Simulation summary

Within r²SCAN+U, the magnesium vanadium oxide Mg$_{2}$V$_{4}$O$_{9}$ (#9) is found to have a K$_{0}$ of 195 GPa.
Within r²SCAN+rVV10, the potassium zinc arsenide KZnAs (#187) is found to have a K$_{0}$ of 38 GPa.